r2SCAN meta-GGA predicts that As on the S site (As(S)) (site 2 of 3) in enargite-type Cu3SbS4 (1 in every 16 substituted) has a cell length a of 7.550 Å, a b lattice parameter of 6.556 Å, a lattice parameter c of 6.299 Å, a ⟨d_NN⟩ (dopant site, 4-fold coordination) of 2.392 Å and an atomic volume change ΔΩ/Ω_0 of 0.703 %.

GGA-PBEsol gives Ni on the Pt site (Ni(Pt)) in Ba2PtZn2 (No. 12) (1 in every 6 substituted) a substitution energy E_sub of 1.7 eV.

MS1 gives La4PdPSe2 (No. 10) a density of states within about 0.4 eV of the Fermi energy of 0.685 states/eV per atom.

GGA-PBEsol gives Pd on the Cu site (Pd(Cu)) in Au5Cu2InSn8 (No. 2) (1 in every 4 substituted) a density of states within about 0.4 eV of the Fermi energy of 0.379 states/eV per atom.